crystal, symmetry, case, method, remark, result
YAg, Pm-3m, "neutral vacant yttrium site, 32-atom cell, Ag-rich", vdW-DF-cx, doubtful: it includes the strain energy of another functional's geometry, defect formation energy 1.90 eV
Ti5CrRh4, P4/mmm, -, PBEsol, -, bulk modulus 202 GPa
Mg2HgZnS4, P3m1, "(11-20) slab, 9.9 Å film", HSE06, -, surface energy 0.42 J/m²
Ga3PAsSb, Cm, -, revTPSS, -, calculated gap between filled and empty levels 0.033 eV